Calculated properties

According to binary-encounter-Bethe (BEB) theory on G0W0 levels//ωB97X-D3(BJ), gaseous PCl5 (name: phosphorus pentachloride) (remark: this method missed its lab check) has a maximum total electron-impact ionization cross section of 19.9 Å².
According to binary-encounter-Bethe (BEB) theory on G0W0 levels//ωB97X-D3(BJ), gaseous AlH3(OMe2) (name: (dimethyl ether)trihydridoaluminium) (remark: this method missed its lab check) has a maximum total electron-impact ionization cross section of 12.0 Å².
At the binary-encounter-Bethe (BEB) theory on G0W0 levels//ωB97X-D3(BJ) level, gaseous Ge(SH)3 (name: tris(sulfanyl)germanium) (remark: this method missed its lab check) shows a maximum total electron-impact ionization cross section of 16.8 Å².
At the binary-encounter-Bethe (BEB) theory on G0W0 levels//ωB97X-D3(BJ) level, gaseous MoCp(NO) (name: (cyclopentadienyl)(nitrosyl)molybdenum) (remark: not checked against measurements; a ground state's spin is unsure; spin-contaminated) shows a maximum total electron-impact ionization cross section of 22.2 Å² and an electron energy at the ionization cross section maximum of 72 eV.
At the binary-encounter-Bethe (BEB) theory on G0W0 levels//ωB97X-D3(BJ) level, gaseous Co(OMe) (name: methoxocobalt) (remark: not checked against measurements; a ground state's spin is unsure; spin-contaminated) shows a maximum total electron-impact ionization cross section of 9.50 Å² and an electron energy at the ionization cross section maximum of 92 eV.
According to binary-encounter-Bethe (BEB) theory on G0W0 levels//ωB97X-D3(BJ), gaseous Mg(NMe2)2 (name: bis(dimethylamido)magnesium) (remark: this method missed its lab check) has a maximum total electron-impact ionization cross section of 20.9 Å².
According to binary-encounter-Bethe (BEB) theory on G0W0 levels//ωB97X-D3(BJ), gaseous W(C6H6) (name: (benzene)tungsten) (remark: not checked against measurements; a ground state's spin is unsure) has a maximum total electron-impact ionization cross section of 22.2 Å² and an electron energy at the ionization cross section maximum of 64 eV.
At the binary-encounter-Bethe (BEB) theory on G0W0 levels//ωB97X-D3(BJ) level, gaseous HfF2(OH)2 (name: difluorodihydroxohafnium) (remark: not checked against measurements) shows a maximum total electron-impact ionization cross section of 10.3 Å² and an electron energy at the ionization cross section maximum of 100 eV.
At the binary-encounter-Bethe (BEB) theory on Hartree-Fock orbitals with an ωB97M-V threshold level, gaseous GeMe(SiH3) (name: methyl(silyl)germanium) (remark: this method missed its lab check) shows a maximum total electron-impact ionization cross section of 11.7 Å².
At the binary-encounter-Bethe (BEB) theory on Hartree-Fock orbitals with an ωB97M-V threshold level, gaseous InMe2(NEtMe) (name: (ethylmethylamido)dimethylindium) (remark: this method missed its lab check) shows a maximum total electron-impact ionization cross section of 20.9 Å².
At the binary-encounter-Bethe (BEB) theory on G0W0 levels//ωB97X-D3(BJ) level, gaseous InEtCl (name: chloro(ethyl)indium) (remark: this method missed its lab check) shows a maximum total electron-impact ionization cross section of 14.4 Å².
According to binary-encounter-Bethe (BEB) theory on Hartree-Fock orbitals with an ωB97M-V threshold, gaseous SiH3(iBu) (name: isobutylsilane) (remark: this method missed its lab check) has a maximum total electron-impact ionization cross section of 14.8 Å².